Computed values

Crystal; Case; Method; Remark; Result
short-circuited V(001)/KNbO₃(001)/V(001) capacitor with a tetragonal P4mm film; 16 cation planes thick, ending in NbO2 below and KO above, bcc V strained to fit the film, abrupt single-domain model, polarized away from the top interface, planes counted from the interface that the polarization points away from; r²SCAN+rVV10; "not checked against measurements; the electrode is strained by up to 5.8%"; "out-of-plane polar shift between the cation and anion sublattices at cation layer 13 0.10 Å; out-of-plane polar shift between the cation and anion sublattices at cation layer 14 0.13 Å; out-of-plane polar shift between the cation and anion sublattices at cation layer 15 0.08 Å; out-of-plane polar shift between the cation and anion sublattices at cation layer 16 0.04 Å"
shorted ferroelectric capacitor with P4mm PbZr₀.₅Ti₀.₅O₃(001) meeting the terminal Co plane of CoAl(001) at both interfaces; 17 cation planes thick, ending in PbO, ordered alloy, CsCl-type CoAl strained to fit the film, abrupt single-domain model, planes counted from the interface that the polarization points away from; r²SCAN+rVV10; not checked against measurements; "out-of-plane polar shift between the cation and anion sublattices at cation layer 13 0.45 Å; out-of-plane polar shift between the cation and anion sublattices at cation layer 14 0.34 Å; out-of-plane polar shift between the cation and anion sublattices at cation layer 15 0.42 Å; out-of-plane polar shift between the cation and anion sublattices at cation layer 16 0.39 Å; out-of-plane polar shift between the cation and anion sublattices at cation layer 17 0.07 Å"